Computed values

Crystal	Symmetry	Case	Theory	Electron affinity (EA) [eV]	measured
w-BN	P63mc	(11-20) surface, 5.1 Å film	GGA-PBE	2.6	BN (cubic, F-43m): electron affinity = -0.3 eV
rhombohedral Ga2NP	R3m	(11-20) slab, 3.6 Å film	PBE+D3(BJ)	3.4	-